DFT results

With r2SCAN meta-GGA, we obtain for Cu2HfTe3 (space group C2/m, monoclinic) (for T = 300 K) a median mean free path Λ of thermal energy carriers of 55 nm, a median phonon group velocity (heat-carrying modes) of 1.7 km s⁻¹ and a median phonon scattering time for heat-carrying modes of 30 ps.